Q: What does PET-OMat-S+D3(BJ) (machine-learned potential) give for magnesium germanium nitride (No. 166)?
A: The lowest optical phonon at the zone centre (negative if imaginary) is 215.5 cm⁻¹.

Q: What does MACE-MPA-0 (machine-learned potential) give for In5B2Sb7 (R3m)?
A: The lowest optical phonon at the zone centre (negative if imaginary) is 18.93 cm⁻¹.

Q: What does DFT-LDA give for hafnium(IV) oxide (No. 29)?
A: The lowest optical phonon at the zone centre (negative if imaginary) is 127.8 cm⁻¹, the mean electronic relative permittivity is 5.093 and the long-wavelength refractive index (mean over directions) is 2.257.
Experimentally, HfO2 (phase not stated) has an electronic permittivity of 4 (from refractive index squared) and a refractive index of 2.122 (at 589 nm).

Q: What does PET-OMat-S (machine-learned potential) give for Mg5Hg3S4Se4 (R3m)?
A: The lowest optical phonon at the zone centre (negative if imaginary) is 16.21 cm⁻¹.

Task: estimate the DFT (PBEsol) result for Ga₄PSb₃ (No. 115).
Answer: lowest optical phonon at the zone centre (negative if imaginary) 43.28 cm⁻¹

Q: What does PET-OMat-S (machine-learned potential) give for Mn₂CoAuP₂ (No. 31)?
A: The lowest optical phonon at the zone centre (negative if imaginary) is 13.91 cm⁻¹.

Task: estimate the SevenNet-0 (machine-learned potential) result for Mg₂Hg₂SeTe₃ (No. 25).
Answer: lowest optical phonon at the zone centre (negative if imaginary) 24.81 cm⁻¹

Q: What does GFN1-xTB (tight binding) give for hcp elemental rhodium (No. 194)?
A: The lowest optical phonon at the zone centre (negative if imaginary) is 91.60 cm⁻¹.

Task: estimate the DFT-LDA result for CuZr (No. 221) ((111)-plane biaxial strain: +1.5%).
Answer: lowest optical phonon at the zone centre (negative if imaginary) 150.0 cm⁻¹

Q: What does PET-OMat-S (machine-learned potential) give for TaNbCN (No. 186)?
A: The lowest optical phonon at the zone centre (negative if imaginary) is 73.99 cm⁻¹.

Task: estimate the PET-OMat-S (machine-learned potential) result for RuPd₂NiSi₈ (No. 8).
Answer: lowest optical phonon at the zone centre (negative if imaginary) 58.59 cm⁻¹

Task: estimate the PET-MAD-S 1.6 (machine-learned potential) result for wurtzite SiGe (+1% uniaxial deformation along [1-100]).
Answer: lowest optical phonon at the zone centre (negative if imaginary) 80.67 cm⁻¹

Q: What does DFT (PBEsol) give for MnRuNiGe (No. 216)?
A: The lowest optical phonon at the zone centre (negative if imaginary) is 176.7 cm⁻¹.

Task: estimate the optB88-vdW result for SrCN2 (R-3m) (on the lattice of CaCN2).
Answer: lowest optical phonon at the zone centre (negative if imaginary) 283.6 cm⁻¹

Q: What does SevenNet-l3i5 (machine-learned potential) give for RuNi₃GeSi₃ (No. 6)?
A: The lowest optical phonon at the zone centre (negative if imaginary) is 126.6 cm⁻¹.

Task: estimate the DFT (PBE) result for NaCl-type indium(II) telluride (-2% uniaxial deformation along [001]).
Answer: lowest optical phonon at the zone centre (negative if imaginary) 70.37 cm⁻¹